First-principles data

NaAcCrTcO$_6$ (Cm) by HSE06 → calculated band gap 1.11 eV
Sr$_7$BeMn$_{16}$F$_{48}$ (Cm) by HSE06 → calculated band gap 4.55 eV
Rb$_2$BeSiTe$_2$Se$_2$ (C2/c) by HSE06 → calculated band gap 2.63 eV
In$_5$Ga$_3$O$_{12}$ (P6$_3$/mmc) by HSE06 → calculated band gap 2.98 eV
Cs$_2$PtTe$_2$S (P-1) by HSE06 → calculated band gap 1.71 eV
Bi$_6$Zn$_2$Te$_4$Se$_2$S$_5$ (P-3m1) by r²SCAN+rVV10 → calculated band gap 0.84 eV
Tb$_{19}$As$_7$Se$_{18}$ (P1) by r²SCAN+rVV10 (remark: 4f levels left out) → calculated band gap 0.70 eV
Ag2CrGe8Te11 (P1) by r²SCAN → calculated band gap 0.00 eV
Si$_6$O$_5$(PO$_4$)$_5$ (P1) by HSE06 → calculated band gap 0.93 eV
Rb$_3$Sc$_8$S$_{12}$ (P2/m) by r²SCAN → calculated band gap 0.00 eV
SrI2 (P42/mnm) by HSE06 → calculated band gap 4.83 eV
LiMgPt2 (Fm-3m) by r²SCAN → calculated band gap 0.00 eV
Sc2W3O12 (R-3c) by HSE06 → calculated band gap 5.73 eV
MgZn$_7$Sc$_4$Ti$_8$Ta$_4$O$_{40}$ (P2) by HSE06 → calculated band gap 4.20 eV
Ca$_9$Bi$_2$Te$_6$ (Cmc2$_1$) by HSE06 → calculated band gap 1.14 eV
AgTaO$_3$ (R-3c) by HSE06 → calculated band gap 3.45 eV
Mg$_3$Be$_8$SnTe$_{12}$ (P1) by DD-RSH-CAM with spin-orbit coupling → calculated band gap 1.21 eV
VF$_4$ (Pmna) by r²SCAN+U+rVV10 → calculated band gap 2.06 eV
CsNbWN4 (R-3m) by HSE06 → calculated band gap 2.57 eV
Li$_6$Mg$_6$In$_6$Te$_{17}$Se (P1) by HSEsol → calculated band gap 2.41 eV
Ra$_4$In$_7$AlTe$_{16}$ (Pm) by HSE06 → calculated band gap 1.93 eV
Ag$_{24}$(AsO$_4$)$_7$(PO$_4$) (P-4) by HSE06 → calculated band gap 1.47 eV
In$_2$GeTe$_6$ (C2/c) by DD-RSH-CAM with spin-orbit coupling → calculated band gap 1.34 eV
Sr$_9$B$_8$O$_7$N$_{12}$ (Pm) by HSE06 → calculated band gap 1.68 eV